Calculated properties

According to optB88-vdW//rev-vdW-DF2, the reaction Ru(hfac)2(CO)2* → Ru(hfac)(CO)2* + hfac* on Ru(0001) precovered with 23.9 B per nm² (1.59 nm² cell, hfac: hexafluoroacetylacetonate) (remark: the same calculation in rev-vdW-DF2 missed its lab check on clean surfaces' barriers; the surface itself rearranges; the search may have missed a lower arrangement of the layer; the clean surface was searched harder than the layer; only an estimate, as no saddle converged; the clean surface's value is doubtful; it binds differently on the clean surface) has a change in transition-state energy from the clean surface, with both energies relative to the gas of 1.93 eV.
At the r2SCAN+rVV10//rev-vdW-DF2 level, the reaction SiH2I2* → SiHI2* + H* on Si-terminated PtSi(011) (axes b < a < c) precovered with 6.3 I per nm² (1.58 nm² of surface per periodic cell) (remark: the same calculation in rev-vdW-DF2 missed its lab check on clean surfaces' barriers; it binds differently on the clean surface) shows a change in transition-state energy from the clean surface, with both energies relative to the gas of 1.76 eV.